the gas-phase dissociative electron attachment e⁻ + WCl5(PMe3) → WCl5⁻ + PMe3 was studied in r²SCAN-D4//ωB97X-D3(BJ) (remark: not checked against measurements), where its 0 K thermochemical limit for the reaction equals -1.60 eV. the gas-phase ion-pair formation e⁻ + CoMe(CO)2 → CoMe(CO)⁻ + CO⁺ + e⁻ was studied in CCSD(T)//ωB97X-D3(BJ) (remark: not checked against measurements), where its 0 K thermochemical limit for the reaction equals 13.50 eV. the gas-phase reaction e + SnCl4(NH3) → SnCl3(NH3) + Cl⁺ + 2e was studied in r²SCAN-D4//ωB97X-D3(BJ) (remark: not checked against measurements), where its 0 K thermochemical limit for the reaction equals 16.35 eV. the gas-phase dissociative ionization e⁻ + Al(iPr)Cl → Al(iPr) + Cl⁺ + 2 e⁻ was studied in r²SCAN-D4//ωB97X-D3(BJ) (remark: not checked against measurements), where its 0 K thermochemical limit for the reaction equals 17.05 eV. the gas-phase ion-pair formation e⁻ + Ni(CO)3(PMe3) → Ni(CO)2(PMe3)⁻ + CO⁺ + e⁻ was studied in ωB97M-V//ωB97X-D3(BJ) (remark: not checked against measurements; the double hybrid and the other functionals disagree), where its 0 K thermochemical limit for the reaction equals 15.07 eV. the gas-phase dissociative ionization e⁻ + InMe2(NMe2) → InMe(NMe2) + CH3⁺ + 2 e⁻ was studied in CCSD(T)//ωB97X-D3(BJ) (remark: not checked against measurements), where its 0 K thermochemical limit for the reaction equals 12.55 eV. the Cl⁻ + HfClBr⁺ ion-pair channel of gas-phase HfCl2Br under electron impact was studied in CCSD(T)//ωB97X-D3(BJ) (remark: not checked against measurements), where its 0 K thermochemical limit for the reaction equals 9.14 eV. the gas-phase dissociative electron attachment e⁻ + V(NEtMe)4 → V(NEtMe)3 + NEtMe⁻ was studied in ωB97M-V//ωB97X-D3(BJ) (remark: not checked against measurements), where its 0 K thermochemical limit for the reaction equals 2.20 eV. ion-pair production in the gas phase (e + LaCl3(PH3) → PH3⁺ + LaCl3⁻ + e) was studied in PBE0-D3(BJ)//ωB97X-D3(BJ) (remark: not checked against measurements), where its 0 K thermochemical limit for the reaction equals 8.96 eV. Within ωB97M-V//ωB97X-D3(BJ), the gas-phase dissociative ionization e⁻ + Mg(NMe2) → Mg⁺ + NMe2 + 2 e⁻ (remark: not checked against measurements) is found to have a 0 K thermochemical limit for the reaction of 8.72 eV. the gas-phase dissociative electron attachment e⁻ + Pd(allyl)F → Pd(allyl) + F⁻ was studied in r²SCAN-D4//ωB97X-D3(BJ) (remark: not checked against measurements), where its 0 K thermochemical limit for the reaction equals 1.40 eV. the gas-phase DEA channel B(AsH3) + e⁻ → B⁻ + AsH3 was studied in B2GP-PLYP-D3(BJ)//ωB97X-D3(BJ) (remark: not checked against measurements), where its 0 K thermochemical limit for the reaction equals -0.01 eV.